Compound & Symmetry & Method & Remark & net magnetic moment μ [μ_B/atom] \\
\hline
Sn2Mo3O8 & R3m & r2SCAN+rVV10 & - & 0.00 \\
uranium disilicide & I4$_1$/amd & DFT (r2SCAN) & - & 0.00 \\
Cr$_3$BO$_6$ & Pnma & r2SCAN+U & - & 0.00 \\
Li$_2$NiH$_4$ (lithium nickel hydride) & I4/mmm & DFT (r2SCAN) & - & 0.00 \\
Cr$_3$Ba$_2$As$_2$O$_2$ & I4/mmm & DFT (r2SCAN) & - & 0.00 \\
GaCuI$_2$Br$_2$ & C2 & r2SCAN+rVV10 & - & 0.00 \\
NaCdF$_3$ (sodium cadmium fluoride) & P$\bar{3}$1c & DFT (r2SCAN) & - & 0.00 \\
mercury selenide & Cmcm & optB86b-vdW & - & 0.00 \\
TiH & Cccm & DFT (PBEsol) & - & 0.00 \\
Cs$_6$Cu$_3$Cl$_{10}$ (cesium copper chloride) & Fmmm & r2SCAN+rVV10 & the magnetic order is undecided & 0.05 \\
rubidium perrhenate & I4$_1$/a & DFT (r2SCAN) & - & 0.00 \\
Li9Ti10Ni10Al11 & P-4m2 & DFT (r2SCAN) & - & 0.00 \\
intermetallic KPt$_2$Al$_3$ & P$\bar{3}$m1 & DFT (r2SCAN) & - & 0.00 \\
MgNi3H & Pm-3m & DFT (r2SCAN) & - & 0.16 \\
MgCoSe$_2$ (magnesium cobalt selenide) & R3m & r2SCAN+rVV10 & - & 0.00 \\
cesium zirconate & Cmcm & HSEsol & - & 0.00 \\
BaGa$_3$Te$_4$ (barium gallium telluride) & R$\bar{3}$m & r2SCAN+rVV10 & - & 0.00 \\
Tl$_2$Hg$_3$Te$_4$ (thallium mercury telluride) & C2/c & r2SCAN+rVV10 & - & 0.00 \\
SiHF3 & Cmc21 & r2SCAN+D4 & - & 0.00 \\
cobalt metastannate & R$\bar{3}$ & DFT (r2SCAN) & - & 0.00 \\
K2Mn3F6 & C2/m & r2SCAN+U & - & 0.00 \\
NaCaVF$_5$ (sodium calcium vanadium fluoride) & Cc & r2SCAN+U & - & 0.00 \\
Li$_4$P$_2$Se$_6$ & P$\bar{3}$1m & r2SCAN+rVV10 & - & 0.00 \\
Na$_4$Ti$_{11}$O$_{24}$ (sodium titanium oxide) & P2$_1$/m & r2SCAN+rVV10 & - & 0.00 \\